First-principles data

GGA-PBE predicts that a sheet of NbWS4 (+3% biaxial strain in its plane) has a lowest optical phonon frequency at Γ (imaginary shown as negative) of 122.5 cm^-1.
r²SCAN gives Ge3C in P63mc a lowest optical phonon frequency at Γ (imaginary shown as negative) of 56.40 cm^-1.
SevenNet-l3i5+D3(BJ) (machine-learned potential) predicts that ScCdInO4 in R3m has a lowest optical phonon frequency at Γ (imaginary shown as negative) of 56.24 cm^-1.
PET-OMAD-S (machine-learned potential) gives Ag6AlSb in Pmm2 a lowest optical phonon frequency at Γ (imaginary shown as negative) of 59.34 cm^-1.